DFT results

Within PET-OMAD-S (machine-learned potential), the (010) face of monoclinic ordered Ga2Se1.5Te1.5 (space group Cm) (8.1 Å film) is found to have a specific surface energy of 0.32 J/m².
The (100) surface of CaCo2As2 (space group P4/nmm) (6.1 Å film) was studied in GGA-PBEsol, where its specific surface energy equals 1.13 J/m².
The (001) surface of VOF (space group P41212) (7.6 Å film) was studied in r²SCAN, where its specific surface energy equals 1.55 J/m².
The (001) surface of SrRh2As2 (space group P21/c) (16.7 Å film) was studied in N12 (remark: doubtful: it includes the strain energy of another functional's geometry), where its specific surface energy equals 0.91 J/m².
Within OFR2, the (11-20) face of alpha-gallia (space group R-3c) (10.0 Å film) (remark: doubtful: it includes the strain energy of another functional's geometry) is found to have a specific surface energy of 1.62 J/m².
The (11-20) surface of CdAlSbS (space group R3m) (4.3 Å film) was studied in PET-OMat-S (machine-learned potential), where its specific surface energy equals 0.30 J/m².
Within MACE-MPA-0 (machine-learned potential), the (11-20) face of trigonal BaFeTeO6 (space group P312) (5.1 Å film) is found to have a specific surface energy of 0.66 J/m².
Within HSE, the (001) surface of Sc3GeTe2 (space group Fddd) (12.0 Å film) (remark: doubtful: it includes the strain energy of another functional's geometry) is found to have a specific surface energy of 1.40 J/m².
Within GGA-PBEsol, the (11-20) face of rhombohedral Pb3Sn2S2Se3 (space group R3m) (4.2 Å film) is found to have a specific surface energy of 0.24 J/m².
The (100) face of orthorhombic Sc2Se (space group Pnma) (14.4 Å film) was studied in r²SCAN, where its specific surface energy equals 0.92 J/m².
Within r²SCAN, the (11-20) surface of CaLaPd4Ga2 (space group P-6m2) (4.4 Å film) is found to have a specific surface energy of 1.05 J/m².
Within HSE12s, the (110) face of tetragonal FeCo3Ga2 (space group P4/mmm) (4.0 Å film) (remark: doubtful: it includes the strain energy of another functional's geometry) is found to have a specific surface energy of 1.04 J/m².
The (100) face of orthorhombic Mg2CdS2Se (space group Cmc2_1) (12.3 Å film) was studied in optB86b-vdW (remark: doubtful: it includes the strain energy of another functional's geometry), where its specific surface energy equals 0.69 J/m².
Within HSE, the (001) surface of RbCuTe3 (space group C2/c) (7.7 Å film) (remark: doubtful: it includes the strain energy of another functional's geometry) is found to have a specific surface energy of 0.06 J/m².
Within r2SCAN+SOC, the (10-10) face of hexagonal Sc3PtGa5 (space group P-62m) (22.9 Å film) (remark: doubtful: it includes the strain energy of another functional's geometry) is found to have a specific surface energy of 1.57 J/m².
Within HSE, the (101) face of tetragonal LaInOSe2 (space group P4/nmm) (7.8 Å film) is found to have a specific surface energy of 0.41 J/m².
The (11-20) surface of HgIn4As4Se (space group R3m) (6.5 Å film) was studied in r2SCAN+D3(BJ)+SOC (remark: doubtful: it includes the strain energy of another functional's geometry), where its specific surface energy equals 0.64 J/m².
The (11-20) surface of MgCd2ZnS4 (space group R3m) (4.0 Å film) was studied in GGA-PBEsol, where its specific surface energy equals 0.38 J/m².
Within GGA-PBEsol, the (100) face of orthorhombic Cu2InSn (space group Pmmn) (6.1 Å film) is found to have a specific surface energy of 1.03 J/m².
The (010) surface of Ni7Zn3 (space group C2/m) (3.6 Å film) was studied in GGA-PBEsol, where its specific surface energy equals 2.16 J/m².
Within DFT-LDA, the (11-20) surface of Li2BaSrSb2 (space group P-3m1) (4.8 Å film) (remark: doubtful: it includes the strain energy of another functional's geometry) is found to have a specific surface energy of 0.62 J/m².
Within r2SCAN+SOC, the (010) face of orthorhombic Pd8AgZn2 (space group Immm) (10.3 Å film) is found to have a specific surface energy of 1.59 J/m².
Within r2SCAN+rVV10, the (100) face of monoclinic Mg2B (space group C2/m) (10.8 Å film) (remark: doubtful: it includes the strain energy of another functional's geometry) is found to have a specific surface energy of 1.27 J/m².
The (100) surface of NiAgCu2 (space group I4/mmm) (3.7 Å film) was studied in HISS (remark: doubtful: it includes the strain energy of another functional's geometry), where its specific surface energy equals 1.24 J/m².
The (100) face of orthorhombic silicon disulfide (space group Pna2_1) (11.7 Å film) was studied in DFT-LDA (remark: doubtful: it includes the strain energy of another functional's geometry), where its specific surface energy equals 0.67 J/m².
The (110) face of tetragonal AuSn5P4 (space group I4/mmm) (11.1 Å film) was studied in r2SCAN+SOC (remark: doubtful: it includes the strain energy of another functional's geometry), where its specific surface energy equals 0.44 J/m².
Within optB88-vdW, the (001) face of orthorhombic Y2Al (space group Pnma) (9.4 Å film) (remark: doubtful: it includes the strain energy of another functional's geometry) is found to have a specific surface energy of 1.41 J/m².
The (001) face of rock-salt thorium mononitride (space group Fm-3m) (15.4 Å film) was studied in PET-OMat-S (machine-learned potential), where its specific surface energy equals 0.95 J/m².
The (10-10) surface of CoAlF6 (space group R-3) (7.2 Å film) was studied in r²SCAN, where its specific surface energy equals 0.58 J/m².
Within PET-OMAD-S (machine-learned potential), the (11-20) face of hexagonal Ru5Pt (space group P-6m2) (6.8 Å film) is found to have a specific surface energy of 3.34 J/m².
The (100) face of tetragonal ScRhPtSn (space group I-4m2) (4.2 Å film) was studied in mBEEF (remark: doubtful: it includes the strain energy of another functional's geometry), where its specific surface energy equals 1.33 J/m².
Within r2SCAN+SOC, the (11-20) face of trigonal Ga3AlPSb3 (space group P3m1) (10.5 Å film) (remark: doubtful: it includes the strain energy of another functional's geometry) is found to have a specific surface energy of 0.47 J/m².